Compound	Space group	Case	Method	Remark	Result
reaction Mo(CH2CHCH2)Cp(CO)2* → Mo(cyclo[CCHCHCHCH])(CH2CHCH2)(CO)2* + H* on Mo(110) precovered with 4.6 O per nm²	-	periodic surface cell of 1.75 square nanometres	rev-vdW-DF2	the barrier may be too high, as the path starts above the reactants' lowest state	d(C–H) at the transition state for the bond being cleaved 1.49 Å; ν‡ (magnitude of the imaginary frequency, fixed slab) 875 1/cm; net QTAIM charge on the adsorbate in the transition state -3.14 e; ΔZPE‡ (forward) -0.19 eV
hafnium monocarbide	Fm-3m	one F atom captured by the C monovacancy, F coordinated by 6 Hf, vacancy formation energy included, F referenced to F$_{2}$ gas and removed C to elemental C	PBEsol on rescaled r2SCAN geometries	not checked against measurements	energy of solution ΔE$_{sol}$ (ZPE not included) -3.01 eV; ΔE$_{sol}$ (with r2SCAN ZPE correction) -3.00 eV
SiH$_{3}$CH$_{3}$* dissociation to CH$_{3}$* and SiH$_{3}$* on Si-precovered, Si-terminated TaSi$_{2}$(10-12) (11.8 added atoms/nm²)	-	periodic surface cell of 1.53 square nanometres	harmonic transition-state theory on RPBE//rev-vdW-DF2	the reactant is unbound in this method, so this means little	log10 of the forward rate coefficient in s⁻¹ at 200 °C -4.4; log10 of the forward rate coefficient in s⁻¹ at 300 °C -1.7; log10 of the forward rate coefficient in s⁻¹ at 400 °C 0.3
the aqueous cleavage of the Ga-As bond of Ga(OH)2(H2O)-AsH2 (a cluster model of GaAs) by H3PO4	-	3 further explicit waters, etchant at 1 mol/L, a path on which the metal first binds the new group	r2SCAN-D4/SMD//B3LYP-D4	this method missed its lab check; includes the metal's uptake of water; the metal may hold too few waters	G(INT2) − G(separated reactants) at 25 °C (bond intact, new non-aqua ligand on the metal) -13.5 kJ mol⁻¹
ordered Hf$_{0.5}$Zr$_{0.5}$O$_{2}$	Pc	defect pair of a Sc substitutional on Hf and a Ta substitutional on Hf (ScHf–TaHf), polar o-phase, (001) planes stacked Hf/Zr/Hf/Zr, q = 0	r2SCAN	such values missed their lab check	mean initial-state O 1s core-level shift (ΔBE) from the perfect lattice for 2 atoms in the shell 2.9 Å from the defect center, highest in value of the shell's 3 environments 0.28 eV; ΔE$_{B}$(O 1s) w.r.t. perfect bulk (initial-state approx., 1 atom, 3.2 Å from defect center) 0.13 eV; ΔE$_{B}$(O 1s) w.r.t. perfect bulk (initial-state approx., 1 atom, 3.4 Å from defect center) -0.16 eV; ΔE$_{B}$(O 1s) w.r.t. perfect bulk (initial-state approx., 1 atom, 3.5 Å from defect center) 0.00 eV; ΔE$_{B}$(O 1s) w.r.t. perfect bulk (initial-state approx., 1 atom, 3.6 Å from defect center) 0.52 eV; ΔE$_{B}$(O 1s) w.r.t. perfect bulk (initial-state approx., 1 atom, 3.8 Å from defect center) -0.18 eV
bare Co(0001) facet	-	reaction SiH2Cl* → SiH2* + Cl* (further dissociation; following SiH2Cl2 → SiH2Cl* + Cl*; the grafted Si is bonded to three Co of the surface), 0.84 nm² simulation cell	RPBE//r2SCAN+rVV10	not checked against measurements	barrier height 0.35 eV; activation energy of the reverse reaction 0.27 eV
the gas-phase protolysis Ru(MeCp)2 + HCl → Ru(MeCp)Cl + MeCpH	-	MeCpH: 1-methylcyclopentadiene	ωB97X-D3(BJ)	-	entropy of reaction at 298 K and 1 bar 74.5 J/(mol K); change in zero-point energy on reaction 5.7 kJ mol⁻¹
ScF$_{3}$(100), fivefold site	-	ligand transfer F* + AlCl2(CH3) → Cl* + AlFCl(CH3), which hands Cl to a top Sc atom (originally bonded to 5 F), in-plane supercell area: 1.62 nm2	r2SCAN+rVV10	not checked against measurements	adsorption energy before reaction (negative if bound) -3.01 eV; reaction energy at infinite separation of both reactants and products -0.20 eV
NiCl2(10-14)	-	ligand transfer Cl* + SiI(CH3)3 → I* + SiCl(CH3)3, which hands I to a top Ni atom (originally bonded to 5 Cl), 1.44 nm² cell	HSE06-D3(BJ)//r2SCAN+rVV10	not checked against measurements	adsorption energy before reaction (negative if bound) -0.83 eV; reaction energy at infinite separation of both reactants and products -0.34 eV; reaction energy from the separated reactants to the adsorbed products, before desorption -0.25 eV
zinc blende Ge$_{0.5}$Si$_{0.5}$	-	Nb substitutional on Ge (NbGe)	HSE06	a charge may not be stable; unreliable, as a larger cell changes the relaxation energy greatly	lattice relaxation energy for electron capture by the 0 charge state 0.17 eV
4H-silicon carbide	P6$_{3}$mc	defect pair of a P substitutional on Si and a vanadium substitutional on Si, 4H polytype, charge 0, spin 1, on the quasi-cubic site of Si and the quasi-cubic site of Si, about C1 symmetry, nucleus: C with 3 Si at 1.84 to 1.85 Å and 1 V at 2.05 Å, 2.05 Å from the atom with the most spin	r2SCAN on HSE06 geometries	-	spin-up minus spin-down electron count in the atom's Voronoi cell 0.003 electrons
SnS$_{2}$ under SnSSe (S-Sn-Se from the bottom), AbC AcB-stacked bilayer	-	sites labeled bottom to top, uppercase for anions and lowercase for cations, strained to the same lattice parameter	rev-vdW-DF2	not checked against measurements	valence band edge referenced to the upper vacuum level -6.048 eV; conduction-band minimum (CBM) measured from the upper-surface vacuum level -5.350 eV
amorphous ternary oxide containing gallium and zinc in a mole ratio of 2 to 1	-	17 O atoms (those within 4 Å of the defect) at an O vacancy with one H 3.0 Å away (charge -1; as H on metal; the missing O was bonded to 2 Ga and 2 Zn; the metals nearest to the vacant site are Ga at 1.1 Å, Ga at 1.7 Å, Zn at 2.5 Å, Ga at 3.2 Å and Zn at 3.4 Å)	r2SCAN	not checked against measurements; a learned potential made the glass; metals trap two of the electrons; includes a lasting rearrangement of the glass; without the cell's charged background, about 0.2 eV higher per unit of positive charge	mean O 1s binding energy shift in the initial-state approximation, relative to the same atoms without the defect -0.06 eV
N on O's site in amorphous Ga-Zn oxide (Ga:Zn = 1:2)	-	at an O site originally bonded to Ga at 1.86 Å, Ga at 1.88 Å, Zn at 1.96 Å	HSE06 (relaxed in HSE06)	a learned potential made the glass; not checked against measurements, and a related check on crystals missed; one site in one model	reaction energy E$_{r}$ for occupying the vacant O site from ½N$_{2}$ (charge state going from 0 to -1, electron chemical potential at the CBM, negative if downhill) -0.89 eV; reaction energy E$_{r}$ for occupying the vacant O site from ½N$_{2}$ (charge state going from +2 to -1, electron chemical potential at the CBM, negative if downhill) -1.98 eV
cleavage of AlCl₃* into AlCl₂* and Cl* on the (111) face of Al/Sc-terminated Al₃Sc predosed with 2.5 Me-amd per square nanometre	-	2.03 nm² cell, Me-amd: N,N'-dimethylacetamidinate	harmonic transition-state theory on RPBE//rev-vdW-DF2	the saddle has no imaginary mode on a rigid slab; the layer rearranges into a higher form than its reference, and a lower one may exist; may be too fast, as any rise to the separated fragments isn't counted	decadic logarithm of the reactive sticking coefficient at 300 °C in the absence of blocking by the layer -6.3
bare CoSi2(111), ending in a Si-Co-Si trilayer	-	F atom (bonded to C; F-C 1.34 Å; one of 2 alike) of intact adsorbed hexafluorobutadiene, coverage 0.91 per nm²	PBEsol ΔSCF on r2SCAN+rVV10 geometries	not checked against measurements; at best metastable, as a reacted form is lower	E$_{B}$(F 1s) plus adsorbate-free surface work function, minus E$_{B}$ of F bonded to C in gaseous C$_{4}$F$_{6}$ (F–C 1.35 Å) -2.01 eV
ruthenium aluminide	Pm-3m	zinc atoms randomly occupying ruthenium lattice sites, mean over directions with stationary atoms, defect-to-lattice-site ratio 11.8:100, or 24% of the ruthenium positions	r2SCAN + Kubo-Greenwood on PBEsol geometries	-	residual electrical resistivity 102 micro-ohm cm; specific residual resistivity of the defects ρ$_{0}$/c 8.6 μΩ cm per % of sites
zinc blende aluminum arsenide	F-43m	Al antisite on the As site (AlAs), μ$_{tot}$(q = -1) = 1 μB, μ$_{tot}$(q = -2) = 0 μB	HISS	such barriers missed their lab check, and real ones can be far lower	classical electron capture barrier at charge -1 from the configuration coordinate diagram 0.03 eV; electron capture barrier from Marcus theory (initial charge state -1) 0.04 eV; nonradiative hole capture barrier in the Marcus approximation, charge state -2 before capture 1.93 eV
cubic La2O3	Ia-3	As on La's site, on the 8a site with 6 O neighbours at a mean 2.45 Å, with the pure elements as reservoirs	HSE06	a hybrid suits this metal reservoir poorly; not checked against measurements	defect formation energy at mid-gap 6.45 eV; thermodynamically stable charge state at E$_{F}$ = E$_{VBM}$ + E$_{g}$/2 0.00 e; formation energy in the +2 charge state with the Fermi level at the valence band maximum 2.31 eV; formation energy in the 0 charge state with the Fermi level at the valence band maximum 6.45 eV
Ru(0001) with no preadsorbed species	-	band of the rock of CH3 bonded to N (the highest in wavenumber of 3 such; one mode per cell) at the reacting site before the step NMe2* → NMe* + CH3* (earlier: NMe2 is adsorbed alone), slab model with a cell area of 1.0 nm²	rev-vdW-DF2	such values missed their lab check in r2SCAN+rVV10	ω$_{harm}$ 1168 1/cm
reaction NiCp2* → Ni(cyclo[CCHCHCHCH])(Cp)* + H* on Ni/Si-terminated NiSi(111) precovered with 3.9 I per nm²	-	periodic surface cell of 1.54 square nanometres	RPBE//rev-vdW-DF2	the reactant is unbound in this method, so this means little	activation energy from the adsorbed reactant 1.06 eV
bare (110)-oriented tungsten surface	-	surface W atom (bonded to 10 W, and to 2 C and Ru of the adsorbate; level with the adsorbate-free surface's top heavy atom; one of 2 alike) beside intact adsorbed (benzene)(1,3-cyclohexadiene)ruthenium, coverage = 0.88/nm2	RPBE ΔSCF on r2SCAN+rVV10 geometries	its lab check passed, but had no case like this; partly dissociated, with a bond stretched by over 18%	W 4f7/2 binding energy (referenced to the Fermi level, calibrated to one measured line) 31.19 eV; ΔBE(W 4f7/2) vs. the substrate peak -0.20 eV
monoclinic hafnia	P2$_{1}$/c	defect pair of a Ba substitutional on Hf and a Nb substitutional on Hf (BaHf–NbHf), charge -2, spin 1/2, about C1 symmetry, nucleus: Hf with 7 O at 2.05 to 2.25 Å, 3.49 Å from the atom with the most spin	PBEsol on HSE06 geometries	-	spin-up minus spin-down electron count in the atom's Voronoi cell 0.004 electrons
a Si vacancy near the interface of SiO2 on relaxed Si0.25Ge0.75(001)	-	0.2 Å into the amorphous SiO2 from interface 1, at a site bonded to 2 O + 2 Si	TASK	one site in one model; a metastable level in HSE06; the defect moves or rebonds away from this site; includes a wider rearrangement of the stack; not converged with the cell's size; the same calculation in HSE06 missed its lab check	E$_{t}$ − E$_{v}$ (-1/-2), Si$_{0.25}$Ge$_{0.75}$ 0.53 eV